Simulation summary

We ran DFT (r2SCAN) on α-Sn [Fd-3m] and found that its average net Bader charge per Sn atom is 0.00 e.

We ran r²SCAN+U on CsBa2Ti2F11 [I-4m2] and found that its average net Bader charge per Cs atom is 0.95 e, its average net Bader charge per Ba atom is 1.74 e, its average net Bader charge per Ti atom is 2.18 e and its average net Bader charge per F atom is -0.80 e.

When Ti2MnNiIr2Ga2 [P-4m2] is calculated with DFT (r2SCAN), the average net Bader charge per Ti atom is 1.44 e, the average net Bader charge per Mn atom is 0.42 e, the average net Bader charge per Ni atom is -0.29 e, the average net Bader charge per Ir atom is -1.69 e and the average net Bader charge per Ga atom is 0.19 e.

When iron pernitride [Pnnm] is calculated with DFT (r2SCAN), the average net Bader charge per Fe atom is 1.42 e and the average net Bader charge per N atom is -0.71 e.

We ran DFT (r2SCAN) on Nowotny chimney-ladder Rh17Ge22 and found that its average net Bader charge per Rh atom is -0.50 e and its average net Bader charge per Ge atom is 0.38 e.

We ran r²SCAN+rVV10 on BaYAuTeSe2 [Cmcm] and found that its average net Bader charge per Ba atom is 1.44 e, its average net Bader charge per Y atom is 1.94 e, its average net Bader charge per Au atom is -0.36 e, its average net Bader charge per Te atom is -0.82 e and its average net Bader charge per Se atom is -1.10 e.

When Y2ScAgN [P4/mmm] is calculated with DFT (r2SCAN), the average net Bader charge per Y atom is 1.59 e, the average net Bader charge per Sc atom is 1.39 e, the average net Bader charge per Ag atom is -2.50 e and the average net Bader charge per N atom is -2.06 e.

We ran DFT (r2SCAN) on La3IrSn3Ge2 [P-62m] and found that its average net Bader charge per La atom is 1.42 e, its average net Bader charge per Ir atom is -1.40 e, its average net Bader charge per Sn atom is -0.16 e and its average net Bader charge per Ge atom is -1.19 e.